monoclinic Ca₈CuZn₂ [C2/m] | r2SCAN meta-GGA | log moment slope with log volume: 0.72 | hydrostatic bulk modulus: 23.9 GPa